DFT results

PuAuSbH (P4/nmm) by DFT-r2SCAN → nearest neighbours (Pu–H) 2.46 Å, nearest neighbours (Au–Sb) 2.81 Å
Mg3InBi intermetallic (P-1) by r2SCAN+rVV10 → nearest neighbours (Mg–Bi) 3.00 Å, nearest neighbours (Mg–In) 3.04 Å
Pd9PtAu2 (P4/mmm) by DFT-r2SCAN → nearest neighbours (Pd–Pd) 2.76 Å, nearest neighbours (Pd–Pt) 2.76 Å, nearest neighbours (Pd–Au) 2.79 Å
La4BiSbTe2 (P2/m) by r2SCAN+rVV10 → nearest neighbours (La–Sb) 3.22 Å, nearest neighbours (La–Bi) 3.25 Å, nearest neighbours (La–Te) 3.27 Å
Li2MnO2F (P-1) by r2SCAN+U → nearest neighbours (Mn–O) 1.92 Å, nearest neighbours (Li–F) 1.98 Å, nearest neighbours (Li–O) 2.10 Å
Hf10AuSn7 (P-31m) by DFT-r2SCAN → nearest neighbours (Hf–Au) 2.83 Å, nearest neighbours (Hf–Sn) 2.84 Å, nearest neighbours (Hf–Hf) 2.93 Å
MgPt2Al2 intermetallic (Pmmn) by DFT-r2SCAN → nearest neighbours (Pt–Al) 2.52 Å, nearest neighbours (Mg–Pt) 2.62 Å
Zr2(PO4)3 (R-3c) by DFT-r2SCAN → nearest neighbours (P–O) 1.53 Å, nearest neighbours (Zr–O) 2.06 Å
Zr6Ru5Cu intermetallic (Immm) by DFT-r2SCAN → nearest neighbours (Zr–Cu) 2.82 Å, nearest neighbours (Zr–Ru) 2.82 Å
RaFeAtO6 (P312) by r2SCAN+U → nearest neighbours (At–O) 2.00 Å, nearest neighbours (Fe–O) 2.04 Å, nearest neighbours (Ra–O) 2.79 Å
Zr2Mo (Fd-3m) by DFT-r2SCAN → nearest neighbours (Zr–Mo) 2.73 Å
Y2MnO2Se2 (P-4m2) by DFT-r2SCAN → nearest neighbours (Y–O) 2.23 Å, nearest neighbours (Mn–Se) 2.52 Å
RbAuUTeSe2 (Cmcm) by r2SCAN+rVV10 → nearest neighbours (Au–Se) 2.60 Å, nearest neighbours (Au–Te) 2.76 Å, nearest neighbours (U–Se) 2.88 Å, nearest neighbours (Rb–Se) 3.49 Å
AgMoCl4 (C2/c) by r2SCAN+U+rVV10 → nearest neighbours (Mo–Cl) 2.44 Å, nearest neighbours (Ag–Cl) 2.63 Å
Cu2Ge3Te4 (C2/m) by r2SCAN+rVV10 → nearest neighbours (Cu–Cu) 2.55 Å, nearest neighbours (Cu–Te) 2.59 Å, nearest neighbours (Ge–Te) 2.79 Å
Pr7Ni3 intermetallic (P6_3mc) by DFT-r2SCAN → nearest neighbours (Pr–Ni) 2.83 Å